Simulation summary

cleavage of the Ge–Ge bond in Ge(GeH3)(OH)2-GeH3 (Ge cluster model) by HF in aqueous solution, 4 further explicit waters, etchant at 1 mol/L, associative path
functional: ωB97M-V/C-PCM//B3LYP-D4
remark: this method missed its lab check; in ωB97M-V/SMD it lies below a neighboring minimum, so is no barrier from that side
Gibbs energy of the first transition state relative to the separated reactants (Ge-F forms and 2 H transfers, 25 °C): 53.1 kJ/mol
Gibbs energy of the third transition state relative to the separated reactants (H transfer, 25 °C): 128.3 kJ/mol

Si–Si cleavage step in silicon wet etching by aqueous OH⁻ with N(CH3)4⁺ (cluster model Si(SiH3)2F-SiH3), 3 further explicit waters, etchant at 1 mol/L, its parts already together, associative path
functional: LC-ωPBE-D3(BJ)/SMD//B3LYP-D4
remark: this method missed its lab check; in ωB97M-V/SMD it lies below a neighboring minimum, so is no barrier from that side; a structure keeps a stray imaginary mode
Gibbs energy of the first transition state relative to the separated reactants (Si-O forms and H transfer, 25 °C): 14.8 kJ/mol

the aqueous oxidation of the Si-Si bond of Si(SiH3)2F-SiH3 (a cluster model of silicon) by H2SO5, 3 further explicit waters, etchant at 1 mol/L, its parts already together, multistep oxidation
functional: LC-ωPBE-D3(BJ)/SMD//B3LYP-D4
remark: this method missed its lab check; the vibrations don't confirm a saddle
Gibbs energy of the first transition state relative to the separated reactants (Si-O forms and H transfer, 25 °C): 88.9 kJ/mol

scission by HF(aq) with HCl(aq) of the Si–N bond in the Si(NH2)F2-N(SiH3)2 cluster model of SiN_x, 3 further explicit waters, etchant at 1 mol/L, its parts already together, associative path
functional: r2SCAN-D4/SMD//B3LYP-D4
remark: this method missed its lab check; in ωB97M-V/SMD it lies below a neighboring minimum, so is no barrier from that side
Gibbs energy of the first transition state relative to the separated reactants (Si-F forms and H transfer, 25 °C): 14.9 kJ/mol
Gibbs energy of the third transition state relative to the separated reactants (H transfer, 25 °C): -45.2 kJ/mol

Si-C scission in SiF3-CH2F by H3O⁺-mediated hydrolysis in water, modelling a low-k film before or after plasma exposure, 3 further explicit waters, etchant at 1 mol/L, associative path
functional: LC-ωPBE-D3(BJ)/SMD//B3LYP-D4
remark: this method missed its lab check; in ωB97M-V/SMD it lies below a neighboring minimum, so is no barrier from that side; probably too high, as the hydronium must stay beside the bond
Gibbs energy of the first transition state relative to the separated reactants (Si-O forms and H transfer, 25 °C): 42.6 kJ/mol

the aqueous oxidation of the Si-C bond of Si(OH)F2-CH2SiH3 (a cluster model of SiC or SiCO) by peracetic acid, 3 further explicit waters, etchant at 1 mol/L, multistep oxidation
functional: LC-ωPBE-D3(BJ)/SMD//B3LYP-D4
remark: this method missed its lab check; in ωB97M-V/SMD it lies below a neighboring minimum, so is no barrier from that side
Gibbs energy of the first transition state relative to the separated reactants (Si-O forms and H transfer, 25 °C): 50.1 kJ/mol

aqueous-phase oxidation of Ga(OH)2(H2O)-PH2 (a model cluster for GaP) with H2O2 at the Ga-P bond, 3 further explicit waters, etchant at 1 mol/L, multistep oxidation
functional: PBE0-D3(BJ)/SMD//B3LYP-D4
remark: this method missed its lab check; includes the metal's uptake of water; the metal may hold too few waters
Gibbs energy of the first transition state relative to the separated reactants (Ga-O forms and 2 H transfers, 25 °C): 29.9 kJ/mol
Gibbs energy of the first intermediate relative to the separated reactants (with the bond whole and a new group other than water on the metal, 25 °C): -2.6 kJ/mol
Gibbs energy of the second transition state relative to the separated reactants (H transfer, 25 °C): 53.2 kJ/mol
Gibbs energy of the second intermediate relative to the separated reactants (with the bond whole and a new group other than water on the metal, 25 °C): 24.5 kJ/mol
Gibbs energy of the third transition state relative to the separated reactants (P-O forms, Ga-P breaks, O-O breaks and H transfer, 25 °C): 80.3 kJ/mol

Si-H bond of Si(SiH3)2F-H, a model cluster for silicon, oxidized by aqueous H2O2 in the presence of HCl, 3 further explicit waters, etchant at 1 mol/L, its parts already together, multistep oxidation
functional: DLPNO-CCSD(T)/CBS//B3LYP-D4 plus ωB97M-V/SMD solvation
remark: this method missed its lab check; in ωB97M-V/SMD it lies below a neighboring minimum, so is no barrier from that side
Gibbs energy of the first transition state relative to the separated reactants (Si-O forms and H transfer, 25 °C): 71.7 kJ/mol

the aqueous cleavage of the Hf-O bond of HfF3-OSi(OH)3 (a cluster model of a silicate of Hf) by HF, 3 further explicit waters, etchant at 1 mol/L, a path on which the metal first binds the new group
functional: PBE0-D3(BJ)/SMD//B3LYP-D4
remark: this method missed its lab check; includes the metal's uptake of water; the metal may hold too few waters; forms with a further bridge, which can be much lower, were left out
Gibbs energy of the first transition state relative to the separated reactants (Hf-F forms and H transfer, 25 °C): -28.5 kJ/mol
Gibbs energy of the first intermediate relative to the separated reactants (with the bond whole and a new group other than water on the metal, 25 °C): -68.1 kJ/mol
Gibbs energy of the second intermediate relative to the separated reactants (with the bond whole and a new group other than water on the metal, 25 °C): -76.8 kJ/mol
Gibbs energy of the third transition state relative to the separated reactants (Hf-O breaks, 25 °C): -48.7 kJ/mol

neutral aqueous hydrolysis of GeH2(SiH3)–SiH3 (a cluster mimicking SiGe) at the Ge–Si bond, 6 further explicit waters, in pure water, direct path with no adduct
functional: ωB97M-V/SMD//B3LYP-D4
remark: this method missed its lab check; no saddle was found, so a constrained structure stands in for it
Gibbs energy of the first transition state relative to the separated reactants (Ge-O forms, Ge-Si breaks and 2 H transfers, 25 °C): 191.1 kJ/mol

wet-etch step in which aqueous NH2O⁻ breaks the Si-H bond of the silicon model cluster Si(SiH3)2F-H, 3 further explicit waters, etchant at 1 mol/L, associative path
functional: DLPNO-CCSD(T)/CBS//B3LYP-D4 plus ωB97M-V/SMD solvation
remark: this method missed its lab check; no saddle was found, so a constrained structure stands in for it
Gibbs energy of the first transition state relative to the separated reactants (Si-O forms and H transfer, 25 °C): 29.6 kJ/mol

aqueous cleavage of the Si-O bond of Si((CH2)3NH2)(OH)2-OSiH3 (a cluster model of a low-k film or a silane's monolayer) by H3PO4, 3 further explicit waters, etchant at 1 mol/L, associative path
functional: ωB97M-V/C-PCM//B3LYP-D4
remark: this method missed its lab check; in ωB97M-V/SMD it lies below a neighboring minimum, so is no barrier from that side
Gibbs energy of the first transition state relative to the separated reactants (Si-O forms, 25 °C): 7.5 kJ/mol

the aqueous cleavage of the Si-O bond of Si(OH)3-OC(O)CH3 (a cluster model of deposited SiO2) by water (helped by H3PO4), 3 further explicit waters, etchant at 1 mol/L, associative path
functional: ωB97M-V/C-PCM//B3LYP-D4
remark: this method missed its lab check; no saddle was found, so a constrained structure stands in for it; in ωB97M-V/SMD it lies below a neighboring minimum, so is no barrier from that side
Gibbs energy of the first transition state relative to the separated reactants (Si-O forms, 25 °C): 35.2 kJ/mol

aqueous-phase oxidation of GeF3-SnH3 (a model cluster for GeSn) with H2O2 at the Ge-Sn bond, 3 further explicit waters, etchant at 1 mol/L, multistep oxidation
functional: PBE0-D3(BJ)/SMD//B3LYP-D4
remark: this method missed its lab check; no saddle was found, so a constrained structure stands in for it
Gibbs energy of the first transition state relative to the separated reactants (Ge-O forms, 25 °C): 33.7 kJ/mol

Ge–O bond cleavage in Ge(OH)-OGeOH (a cluster model of GeO) by HF2⁻ in aqueous solution, 3 further explicit waters, etchant at 1 mol/L, associative path
functional: PBE0-D3(BJ)/SMD//B3LYP-D4
remark: this method missed its lab check; no saddle was found, so a constrained structure stands in for it; in ωB97M-V/SMD it lies below a neighboring minimum, so is no barrier from that side
Gibbs energy of the first transition state relative to the separated reactants (Ge-F forms and H transfer, 25 °C): 25.3 kJ/mol

Ge–Ge bond cleavage in GeH(GeH3)(OH)-GeH3 (Ge cluster model) by H2O, assisted by NH3, in aqueous solution, 3 further explicit waters, etchant at 1 mol/L, associative path
functional: PBE0-D3(BJ)/SMD//B3LYP-D4
remark: this method missed its lab check; in ωB97M-V/SMD it lies below a neighboring minimum, so is no barrier from that side
Gibbs energy of the first transition state relative to the separated reactants (Ge-O forms and H transfer, 25 °C): 49.5 kJ/mol

the aqueous cleavage of the In-Sb bond of In(OH)2(H2O)-SbH2 (a cluster model of InSb) by HBr, 3 further explicit waters, etchant at 1 mol/L, its parts already together, a path on which the metal first binds the new group
functional: ωB97M-V/C-PCM//B3LYP-D4
remark: this method missed its lab check; the vibrations don't confirm a saddle; includes the metal's uptake of water; the metal may hold too few waters
Gibbs energy of the first transition state relative to the separated reactants (In-Br forms, 25 °C): -69.1 kJ/mol

neutral aqueous hydrolysis of SiF3–OSiH3 (a cluster mimicking SiO2) at the Si–O bond, 1 further explicit water, in pure water, associative path
functional: ωB97M-V/SMD//B3LYP-D4
remark: this method missed its lab check; no saddle was found, so a constrained structure stands in for it
Gibbs energy of the first transition state relative to the separated reactants (Si-O forms, 25 °C): 19.8 kJ/mol

Si-Si bond cleavage in Si(SiH3)F2-SiH3 (a cluster model of silicon) by F⁻ in aqueous solution, 4 further explicit waters, etchant at 1 mol/L, associative path
functional: ωB97M-V/C-PCM//B3LYP-D4
remark: this method missed its lab check; no saddle was found, so a constrained structure stands in for it
Gibbs energy of the first transition state relative to the separated reactants (Si-F forms, 25 °C): 29.0 kJ/mol
Gibbs energy of the second transition state relative to the separated reactants (Si-Si breaks, 25 °C): 36.8 kJ/mol

oxidation of the Si–Si bond in the silicon cluster model Si(SiH3)3-SiH3 by ClO⁻ in aqueous solution, 3 further explicit waters, etchant at 1 mol/L, multistep oxidation
functional: LC-ωPBE-D3(BJ)/SMD//B3LYP-D4
remark: this method missed its lab check; no saddle was found, so a constrained structure stands in for it
Gibbs energy of the first transition state relative to the separated reactants (Si-O forms, 25 °C): 49.2 kJ/mol

the aqueous cleavage of the Si-O bond of Si(CH2OH)(OH)2-OSiH3 (a cluster model of a low-k film or a silane's monolayer) by water (helped by H3PO4), 3 further explicit waters, etchant at 1 mol/L, associative path
functional: r2SCAN-D4/SMD//B3LYP-D4
remark: this method missed its lab check; in ωB97M-V/SMD it lies below a neighboring minimum, so is no barrier from that side; a structure keeps a stray imaginary mode
Gibbs energy of the first transition state relative to the separated reactants (Si-O forms and H transfer, 25 °C): 51.0 kJ/mol

Ge–Ge bond oxidation in GeH(GeH3)(OH)-GeH3 (a germanium cluster model) by H2SO5 in aqueous solution, 3 further explicit waters, etchant at 1 mol/L, its parts already together, multistep oxidation
functional: ωB97M-V/C-PCM//B3LYP-D4
remark: this method missed its lab check; no saddle was found, so a constrained structure stands in for it
Gibbs energy of the first transition state relative to the separated reactants (Ge-O forms, 25 °C): 23.8 kJ/mol

Ge-Si bond breaking by H2O, with assistance from NH3, in the water-solvated GeH(OH)2-SiH3 cluster model of SiGe, 3 further explicit waters, etchant at 1 mol/L, associative path
functional: ωB97M-V/C-PCM//B3LYP-D4
remark: this method missed its lab check; in ωB97M-V/SMD it lies below a neighboring minimum, so is no barrier from that side
Gibbs energy of the first transition state relative to the separated reactants (Ge-O forms and H transfer, 25 °C): 45.4 kJ/mol

nucleophilic cleavage by F⁻ of the Si–N bond in the SiF3-N(SiH3)2 cluster model of Si3N4 in aqueous media, 6 further explicit waters, etchant at 1 mol/L, associative path
functional: ωB97M-V/SMD//B3LYP-D4
remark: this method missed its lab check; no saddle was found, so a constrained structure stands in for it
Gibbs energy of the first transition state relative to the separated reactants (Si-F forms, 25 °C): 17.7 kJ/mol

the aqueous cleavage of the Si-N bond of SiF3-NHSiH3 (a cluster model of silicon nitride) by water, 4 further explicit waters, in pure water, associative path
functional: ωB97M-V/C-PCM//B3LYP-D4
remark: this method missed its lab check; no saddle was found, so a constrained structure stands in for it
Gibbs energy of the first transition state relative to the separated reactants (Si-O forms, 25 °C): 31.0 kJ/mol
Gibbs energy of the fourth transition state relative to the separated reactants (Si-N breaks, 25 °C): 3.7 kJ/mol

H3O⁺-assisted cleavage of the Hf–O bond by HF in water for the Hf(OH)F2-OHf(OH)3 cluster model of HfO2, 3 further explicit waters, etchant at 1 mol/L, its parts already together, a path on which the metal first binds the new group
functional: LC-ωPBE-D3(BJ)/SMD//B3LYP-D4
remark: this method missed its lab check; a structure keeps a stray imaginary mode; includes the metal's uptake of water; the metal may hold too few waters; forms with a further bridge, which can be much lower, were left out
Gibbs energy of the first transition state relative to the separated reactants (Hf-F forms, 25 °C): -128.8 kJ/mol

the aqueous cleavage of the Si-Cl bond of Si(SiH3)3-Cl (a cluster model of silicon after a halogen's etch) by HO2⁻ (keeping its O-O bond), 3 further explicit waters, etchant at 1 mol/L, associative path
functional: ωB97M-V/C-PCM//B3LYP-D4
remark: this method missed its lab check; no saddle was found, so a constrained structure stands in for it
Gibbs energy of the first transition state relative to the separated reactants (Si-O forms, 25 °C): 20.5 kJ/mol

the aqueous cleavage of the Si-N bond of Si(CH3)(NH2)2-NHSiH3 (a cluster model of SiCN) by water (helped by NH3), 3 further explicit waters, etchant at 1 mol/L, associative path
functional: PBE0-D3(BJ)/SMD//B3LYP-D4
remark: this method missed its lab check; in ωB97M-V/SMD it lies below a neighboring minimum, so is no barrier from that side
Gibbs energy of the first transition state relative to the separated reactants (Si-O forms and H transfer, 25 °C): 68.6 kJ/mol
Gibbs energy of the second transition state relative to the separated reactants (H transfer, 25 °C): 67.6 kJ/mol
Gibbs energy of the third transition state relative to the separated reactants (H transfer, 25 °C): 39.2 kJ/mol
Gibbs energy of the fourth transition state relative to the separated reactants (H transfer, 25 °C): 33.9 kJ/mol
Gibbs energy of the fifth transition state relative to the separated reactants (Si-N breaks, 25 °C): 24.7 kJ/mol

Si–Si cleavage step in silicon wet etching by aqueous HF2⁻ with NH4⁺ (cluster model SiF3-SiH3), 3 further explicit waters, etchant at 1 mol/L, its parts already together, associative path
functional: PBE0-D3(BJ)/SMD//B3LYP-D4
remark: this method missed its lab check
Gibbs energy of the first transition state relative to the separated reactants (Si-F forms and H transfer, 25 °C): 26.7 kJ/mol
Gibbs energy of the first intermediate relative to the separated reactants (adduct, 25 °C): -6.6 kJ/mol
Gibbs energy of the second transition state relative to the separated reactants (Si-F forms and H transfer, 25 °C): 20.7 kJ/mol
Gibbs energy of the second intermediate relative to the separated reactants (adduct, 25 °C): 10.4 kJ/mol
Gibbs energy of the third transition state relative to the separated reactants (Si-Si breaks and H transfer, 25 °C): 59.6 kJ/mol
Gibbs energy of the product complex relative to the separated reactants (25 °C): -122.1 kJ/mol

the aqueous oxidation of the Si-Ge bond of Si(OH)-Ge at a corner of a ten-atom cage cut from silicon and capped with H, as on a (111) face, with Si elsewhere (a cluster model of SiGe) by H2O2, 3 further explicit waters, etchant at 1 mol/L, multistep oxidation
functional: ωB97M-V/C-PCM//B3LYP-D4
remark: this method missed its lab check; in ωB97M-V/SMD it lies below a neighboring minimum, so is no barrier from that side
Gibbs energy of the first transition state relative to the separated reactants (Si-O forms and H transfer, 25 °C): 73.3 kJ/mol

aqueous cleavage of the Ge-O bond of Ge(GeH3)3-OH (a cluster model of germanium) by OH⁻, 3 further explicit waters, etchant at 1 mol/L, associative path
functional: r2SCAN-D4/SMD//B3LYP-D4
remark: this method missed its lab check; no saddle was found, so a constrained structure stands in for it
Gibbs energy of the first transition state relative to the separated reactants (Ge-O forms, 25 °C): 36.2 kJ/mol

the aqueous cleavage of the Si-O bond of SiF3-OSiH3 (a cluster model of SiO2) by acid hydrolysis with H3O⁺, no further explicit waters, etchant at 1 mol/L, associative path
functional: LC-ωPBE-D3(BJ)/SMD//B3LYP-D4
remark: this method missed its lab check; with so few waters the separated reactants lie too high, so the etchant seems too reactive
Gibbs energy of the first transition state relative to the separated reactants (Si-O forms and H transfer, 25 °C): 113.3 kJ/mol
Gibbs energy of the intermediate relative to the separated reactants (adduct, 25 °C): 69.3 kJ/mol
Gibbs energy of the second transition state relative to the separated reactants (Si-O breaks and H transfer, 25 °C): 112.6 kJ/mol
Gibbs energy of the product complex relative to the separated reactants (25 °C): 51.7 kJ/mol